DFT results

According to r2SCAN+D3(BJ), an ultrathin sheet of Sr2SeBr2 (No. 166) (3-layer) has an electron affinity of 3.11 eV.
At the r²SCAN level, a neutral oxygen monovacancy in CdGeTeO6 (No. 149) (27-atom supercell, referenced to the pure elements) shows a formation energy of 2.90 eV.
According to HSE, AlGa6Sb7 (No. 1) has a calculated widest gap near the Fermi level of 0.935 eV and a calculated gap between filled and empty levels of 0.935 eV.
According to r²SCAN, substitutional indium on the magnesium site (site 2 of 5) in BiMg15 (No. 187) (site fraction 1/30) has a lattice constant a of 6.380 Å, a lattice constant c of 10.35 Å, a mean distance from the doped site to its 12 nearest neighbours of 3.182 Å and a change in volume per atom of -0.194 %.
At the PBEsol+DMFT level, L12 Ir3Ti (No. 221) shows a largest lasting moment of a d shell in the paramagnet of 0.031 μB and a largest instantaneous moment of a d shell of 1.565 μB.
According to HSEsol, an ultrathin sheet of SnZrHfS6 has a calculated widest gap near the Fermi level of 1.568 eV and a calculated gap between filled and empty levels of 1.568 eV.
At the rev-vdW-DF2 level, Al2Ag3TlF10 (No. 25) shows a density of 5.081 g/cm³, a mean distance to the nearest neighbour of 1.955 Å, a lattice constant a of 6.356 Å, a lattice constant b of 6.492 Å, a lattice constant c of 6.114 Å and a mean distance from Tl to its 4 nearest neighbours of 2.745 Å.
At the r²SCAN level, Na2LiF4 (No. 227) shows a lattice constant a of 8.884 Å.